We ran rev-vdW-DF2 on CH3OH adsorbed on the (110) facet of tetragonal-phase MoSi2 terminated by molybdenum and silicon and found that its closest O(ads)–Mo(surf) contact is 2.32 Å, its length of the C–H bond in the adsorbed state is 1.10 Å, its length of the C–O bond in the adsorbed state is 1.45 Å and its length of the O–H bond in the adsorbed state is 0.98 Å.